Compound, Space group, Case, Method, Remark, Result
alpha-quartz silicon dioxide, #154, "As–vacancy defect pair (As_Si–Vac_O), overall spin moment 0 μB when the defect charge is +1, 1 μB when it is 0, metastable arrangement when it is 0", DD-r²SCAN, one vibration describes it poorly; such values missed their lab check, "dimensionless Huang–Rhys coupling constant S for the defect relaxing in charge state +1 from its charge 0 geometry 85; effective phonon energy at charge +1, +1/0 configuration coordinate 34 meV; effective phonon energy at charge 0, +1/0 configuration coordinate 18 meV; PL FWHM (0 K, hole capture, initial charge 0) 0.54 eV"
amorphous In-Zn oxide (In:Zn = 1:2), -, "O atom (bonded to 1 In and 3 Zn; 2.77 Å from the defect) at interstitial H (charge +1; as a hydroxyl; nearest metals Zn at 2.4 Å, Zn at 2.6 Å, Zn at 2.6 Å, In at 2.7 Å and Zn at 2.8 Å)", r2SCAN, "not checked against measurements; a learned potential made the glass; without the cell's charged background, about 0.2 eV higher per unit of positive charge; with the core hole its sign may differ", "initial-state ΔBE(O 1s) vs. the O mean in the defect-free film 0.66 eV; O 1s binding energy shift in the initial-state approximation, relative to the same atom without the defect 0.12 eV"
α-aluminum oxide, -, "C–vacancy defect pair (C_Al–Vac_O), charge 0, spin 1/2, about C1 symmetry, nucleus: O with 3 Al at 1.76 to 1.84 Å, 2.75 Å from the atom with the most spin", PBEsol on HSE06 geometries, this charge is never the stable one, ¹⁷O isotropic hyperfine coupling constant -9.64 MHz; electron–nuclear dipolar coupling constant T for ¹⁷O (A∥ = A_iso + 2T) -3.67 MHz; quadrupolar coupling constant χ of oxygen-17 3.48 MHz; Voronoi atomic spin population ρ 0.025 electrons
beta-silicon nitride, -, "interstitial Ta (Ta_i), charge +3, spin 1, about S6 symmetry, nucleus: Ta with 6 N at 2.34 Å, part of the defect and with the most spin", PBEsol on HSE06 geometries, -, Voronoi atomic spin population ρ 1.477 electrons
unfunctionalized TiN(100), -, "ordered monolayer of the phosphonic acid C4H11O3P (R-PO(OH)2 → RPO3H* + ½ H2, R = butyl)", rev-vdW-DF2, "not checked against measurements; a small difference, which magnifies errors", differential reaction energy per molecule from 3.20 to 3.74 molecules/nm² (negative = favorable) -3.2 eV; differential reaction energy per molecule from 3.74 to 4.48 molecules/nm² (negative = favorable) -3.4 eV
bixbyite In2O3, Ia-3, "Fe on In's site, S6-symmetric In site, neutral, 5 unpaired electrons", PBEsol (partly with r²SCAN force constants) + T-matrix and Boltzmann transport, the same calculation in r2SCAN missed its lab check; leaves out scattering by the defect's spin or reorientation, defect density required to reduce the lattice thermal conductivity by 10% at 300 K 4e+20 cm^-3
a-Ga-Zn-O (cation ratio Ga:Zn = 1:5), -, "H atom (of a hydroxyl; nearest O at 0.969 and 2.57 Å; its O has Zn at 2.01 Å (which has 4 O), Zn at 2.09 Å (4 O), Zn at 2.18 Å (4 O)) at interstitial H (charge +1; as a hydroxyl; nearest metals Zn at 2.6 Å, Zn at 2.7 Å, Zn at 2.8 Å, Zn at 3.0 Å and Zn at 3.0 Å)", HSE06 on r²SCAN geometries, "such values missed their lab check, which had only other elements; a learned potential made the glass; includes a lasting rearrangement of the glass", C_Q (e²qQ/h) of ²H 0.293 MHz; EFG asymmetry parameter η 0.02
Al3Sc, Pm-3m, "free-standing 3.07 nm thick (111) film, 13 atomic layers, 300 K, current along [10-1]", RPBE on rescaled r²SCAN geometries, not checked against measurements, G_ball/W (ΔE_F = -0.2 eV) 17.5 G₀/nm; G_ball/W (ΔE_F = -0.1 eV) 15.7 G₀/nm; G_ball/W (ΔE_F = +0.1 eV) 15.3 G₀/nm; G_ball/W (ΔE_F = +0.2 eV) 15.2 G₀/nm
gas-phase dissociation GeCl3(acac) → GeCl3 + acac, -, acac: acetylacetonato, r²SCAN-D4//ωB97X-D3(BJ), not checked against measurements, bond dissociation energy at 0 K 2.85 eV
clean ruthenium (0001) surface, -, "inhibitor layer of phenol (bound by phenol → C6H5O* + ½ H2), slab cell with a surface area of 1.57 nm²", rev-vdW-DF2//r²SCAN+rVV10, r2SCAN+rVV10 missed its lab check on layers' densities and losses, reaction energy per newly adsorbed molecule as the surface density rises from 0 to 0.6 molecules/nm² -2.70 eV; reaction energy per newly adsorbed molecule as the surface density rises from 0.6 to 1.3 molecules/nm² -2.70 eV; reaction energy per newly adsorbed molecule as the surface density rises from 1.3 to 1.9 molecules/nm² -2.68 eV; reaction energy per newly adsorbed molecule as the surface density rises from 1.9 to 2.5 molecules/nm² -1.70 eV; reaction energy per newly adsorbed molecule as the surface density rises from 2.5 to 3.2 molecules/nm² 0.35 eV
gas-phase proton-transfer reaction SiCl(CH3)3 + HCOOH → Si(CH3)3(OCHO) + HCl, -, -, transition-state theory with Eckart tunneling on PW6B95-D3(BJ)//ωB97X-D3(BJ), the same calculation in ωB97M-V missed its lab check on rates, log10 of the high-pressure-limit rate constant (cm³ molecule⁻¹ s⁻¹) at 100 °C -29.0; log10 of the high-pressure-limit rate constant (cm³ molecule⁻¹ s⁻¹) at 200 °C -26.1; log10 of the high-pressure-limit rate constant (cm³ molecule⁻¹ s⁻¹) at 300 °C -24.1; log10 of the high-pressure-limit rate constant (cm³ molecule⁻¹ s⁻¹) at 400 °C -22.7
"near-interface C dangling bond backed by three Si, SiO2 on the polar faces of 4H-SiC, model 4", -, "0.8 Å into the 4H-SiC from interface 2, the C face, (000-1), of 4H-SiC against SiO2, total charge 0, reaction: C• + H2 → C-H + H", r2SCAN, one path at one site in one model; the products have a lower arrangement; the same calculation in HSE06 missed its lab check, relative energy of the final state (zero: separated neutral dangling bond and H2 gas molecule) 0.55 eV
otherwise saturated H/Si(001)-(2×1) surface, -, "reaction GeH3C4H9(g) → GeH2C4H9* + H* (dissociative adsorption) at the two atoms of one dimer (bare Si and bare Si), lateral cell size 2.36 nm²", transition-state theory on HSE06-D3(BJ)//r²SCAN+rVV10 with a ωB97M-V cluster correction, r2SCAN+rVV10 missed its lab check on barriers, lg(k/s⁻¹) for passage over the barrier from the adsorbed state at 400 °C 9.9; lg(k/s⁻¹) for passage over the barrier from the adsorbed state at 600 °C 10.4; lg(k/s⁻¹) for passage over the barrier from the adsorbed state at 800 °C 10.8; lg(k/s⁻¹) for passage over the barrier from the adsorbed state at 1000 °C 11.0
clean monoclinic HfO2(-111) surface, -, "one impact of a neutral 15 eV Ar atom, incident along the normal, aimed at a point 0.1 Å from the middle of the widest gap between the top atoms, on a line that passes 0.30 Å from O 2.0 Å below the top and 1.78 Å from Hf 1.5 Å below the top, slab at 0 K", r²SCAN molecular dynamics, "not checked against measurements; one trajectory, not a mean", no. of slab bonds still broken at the end 0.00
amorphous indium gallium zinc oxide (In:Ga:Zn = 4:1:1 in atomic ratio) with interstitial oxygen, -, "mean over sites, E_F = E_c, versus ½O2", HISS, "a learned potential made the glass; not checked against measurements, and a related check on crystals missed", ΔE_f (charge 0) 0.66 eV; ΔE_f (charge -2) -1.65 eV
Rh(acac)3* decomposition to Rh(CH3C(O)CHC(CH2)O)(acac)2* and H* over Rh(111), -, acac: acetylacetonate, rev-vdW-DF2, -, "C-H separation at the saddle point for the dissociating bond 1.39 Å; imaginary frequency of the transition state (magnitude, rigid slab) 681 cm^-1; net charge on the adsorbate at the saddle point (Bader partitioning) -0.64 e; ZPE correction to the forward barrier -0.14 eV"
gaseous AlH2(NCO), -, name: dihydrido(isocyanato)aluminium, ωB97M-V//ωB97X-D3(BJ), -, Al 3p character of the excess-electron orbital in the relaxed anion 68 %; Al 3s character of the excess-electron orbital in the relaxed anion 15 %; H 1s character of the excess-electron orbital in the relaxed anion 7 %; portion of the geometry-optimised anion's extra-electron orbital falling outside the shells occupied in the free atoms 5 %; rms radius of the added electron's orbital at the anion equilibrium geometry 2.2 Å
single gas-phase pair of neutral Cu and Sr atoms, -, "lowest electronic state found, interaction energy divided by the bare nuclear Coulomb repulsion", scalar-relativistic r²SCAN, not checked against measurements, V(r)/[Z₁Z₂e²/(4πε₀r)] at a separation of 2 Å 4.07e-05; V(r)/[Z₁Z₂e²/(4πε₀r)] at a separation of 2.2 Å -0.000118; V(r)/[Z₁Z₂e²/(4πε₀r)] at a separation of 2.4 Å -0.000218
"on Cu(111), the step SiH2OC(CH3)(CHC(CH3)(O))(a) → acac(a) + SiH2(a)", -, acac: acetylacetonate, optB88-vdW//rev-vdW-DF2, not checked against measurements, "energy change of the surface reaction, each species adsorbed on its own 0.76 eV"
unimolecular decomposition of the free GaCl(NH2) cation to Cl + Ga(NH2)⁺, -, -, ωB97M-V//ωB97X-D3(BJ), not checked against measurements, ΔE of dissociation at 0 K 3.46 eV
amorphous InGaZnO4 with a low mass density of 5.53 g cm⁻³, -, "O atom (bonded to 1 In, 1 Ga and 1 Zn; 3.69 Å from the defect) at interstitial H (charge -1; as a hydroxyl; nearest metals Zn at 2.5 Å, Ga at 2.6 Å, In at 2.7 Å, Zn at 2.8 Å and Ga at 3.0 Å)", r2SCAN, "not checked against measurements; a learned potential made the glass; the structure isn't a minimum in HSE06; metals trap two of the electrons, and in HSE06 such forms are almost never as stable as charge +1; includes a lasting rearrangement of the glass; without the cell's charged background, about 0.2 eV higher per unit of positive charge; with the core hole its sign may differ", "initial-state ΔBE(O 1s) vs. the O mean in the defect-free film -0.12 eV; O 1s binding energy shift in the initial-state approximation, relative to the same atom without the defect 0.18 eV"
interstitial fluorine in amorphous Ga2O3, -, "site where it relaxes to a fluoride ion in charge state -1, F coordinated to two Ga atoms at 1.95 and 1.98 Å, E_F at the CBM, relative to ½F2", HISS, a learned potential made the glass; not checked against measurements; one site in one model, ΔE_f (charge -1) -4.50 eV
CH3NC(CH2)N(ads) → CH2NC(CH2)N(ads) + H(ads) on Si-terminated NiSi2(111), -, -, rev-vdW-DF2, not checked against measurements, "energy change of the surface reaction, each species adsorbed on its own 0.59 eV"
a-InGaZnO (In:Ga:Zn = 1:3:2), -, "O atom (bonded to 2 In and 2 Zn; 3.45 Å from the defect) at interstitial H (charge -1; as H on metal; nearest metals Ga at 1.5 Å, Zn at 2.5 Å, In at 2.5 Å, Ga at 3.0 Å and Zn at 3.4 Å)", r2SCAN, "not checked against measurements; a learned potential made the glass; usually not the lowest form at this charge; without the cell's charged background, about 0.2 eV higher per unit of positive charge; with the core hole its sign may differ", "initial-state ΔBE(O 1s) vs. the O mean in the defect-free film -0.36 eV; O 1s binding energy shift in the initial-state approximation, relative to the same atom without the defect -0.06 eV"